First-principles data

crystal	space group	functional	Li-site bond length averaged over the 4 nearest neighbours [Å]
monoclinic Li2Al2Se3Te	No. 5	DFT-r2SCAN	2.621